Simulation summary

According to LAK on r2SCAN geometries, an O atom (bonded to 1 In, 1 Ga and 1 Zn; 3.67 Å from the defect) at interstitial H (charge -1; as H on metal; nearest metals Ga at 1.5 Å, Ga at 3.6 Å, Ga at 3.6 Å and Zn at 3.9 Å) in amorphous InGaZnO4 of low density (4.75 g/cm³) (remark: such values missed their lab check; a learned potential made the glass; usually not the lowest form at this charge) has a ¹⁷O quadrupole coupling constant (C_Q) of 3.27 MHz.